aminated m-HfO2(001) with 3.8 bridging NH2/nm² and 3.8 bridging OH/nm², reaction O-H* + MoCl5 → O-MoCl4* + HCl, 1.06 nm² supercell, gas pressure 10 Pa; transition-state theory on rev-vdW-DF2//r2SCAN+rVV10 (remark: this method missed its lab check on sticking probabilities; the slab has a lower form; with estimated vibrations); log10 of the reverse rate constant in s⁻¹ at 250 °C: 10.5; log10 of the reactive sticking probability at 250 °C: 0.0
TiN(100) (clean surface), bis(ethylcyclopentadienyl)ruthenium adsorbed on a full inhibitor layer of imidazole (bound by imidazole → C3H3N2* + ½ H2; 3.9 per nm²), 1.78 nm² of surface per supercell; transition-state theory on optB88-vdW//r2SCAN+rVV10 (remark: not checked against measurements; with estimated vibrations); Arrhenius E_a for molecular desorption at 250 °C: 1.02 eV; common logarithm of k_des in s⁻¹ for the molecularly adsorbed species leaving intact at 150 °C: 6.1; common logarithm of k_des in s⁻¹ for the molecularly adsorbed species leaving intact at 250 °C: 8.4; common logarithm of k_des in s⁻¹ for the molecularly adsorbed species leaving intact at 350 °C: 10.0
bare Ru(0001), reaction [C5H14NSi]* + HfCp2Me2 → Me* + [C5H14NSi]Hf(C5H5)2Me* (HfCp2Me2 = bis(cyclopentadienyl)dimethylhafnium) at a full inhibitor layer of (dimethylamino)trimethylsilane (bound by SiMe3(NMe2) → SiC5H14N* + ½ H2; 1.9 per nm²), less one molecule per cell,, 1.57 nm² cell, gas at 10 Pa; transition-state theory on optB88-vdW//r2SCAN+rVV10 (remark: not checked against measurements; from a constrained structure, not a true saddle; with estimated vibrations); log10 of the first-order rate constant for reaction of the adsorbed species, in s⁻¹, at 250 °C: -8.3
bare W(110) surface, reaction [C6H5N]H* + HfCp(OMe)3 → [C6H5N]Hf(C5H5)(OMe)2* + MeOH (HfCp(OMe)3 = (cyclopentadienyl)trimethoxohafnium) at a full inhibitor layer of aniline (bound by aniline → C6H6N* + ½ H2; 2.7 per nm²), 1.48 nm² supercell, gas pressure 10 Pa; transition-state theory on r2SCAN+rVV10 (remark: not checked against measurements; with estimated vibrations); log10 of the net rate per site in s⁻¹ at 150 °C, ignoring competing reactions: -5.6; log10 of the net rate per site in s⁻¹ at 250 °C, ignoring competing reactions: -5.9; log10 of the net rate per site in s⁻¹ at 350 °C, ignoring competing reactions: -6.2